DFT results

| formula | space group | case | method | remark | ΔE_sub [eV] |
|---|---|---|---|---|---|
| Pd₅AgSi | P4/mmm | Ni atom occupying a Pd lattice site (12-fold site), substitution level 1/20 | HSE06 | - | 1.10 |
| TiTaMoRu | F-43m | Hf atom occupying a Ta lattice site, substitution level 1/8 | r²SCAN+D3(BJ)-ATM | - | 0.29 |
| hexagonal WSi₂ | P6₂22 | As atom occupying a W lattice site, substitution level 1/9 | MS-B86bl | doubtful: it includes the strain energy of another functional's geometry | 4.19 |
| MgHg₂Te₃ | Cm | I atom occupying a Te lattice site (next to 2 Hg and 2 Mg), substitution level 1/18 | HSE06 | doubtful: it includes the strain energy of another functional's geometry | 0.65 |
| TiCoNiCu | F-43m | Rh atom occupying a Ni lattice site, substitution level 1/8 | GGA-PBEsol | - | -0.44 |
| Ag5In | R3m | Hg substituting for In, 1 in 4 | HSE06 | doubtful: it includes the strain energy of another functional's geometry | -0.02 |
| CsCl-type RhIn | Pm-3m | Ge substituting for In, 1 in 16 | vdW-DF-cx | doubtful: it includes the strain energy of another functional's geometry | 0.37 |
| WAs2 | C2/m | Se substituting for W, 1 in 12 | GGA-PBEsol | - | 2.44 |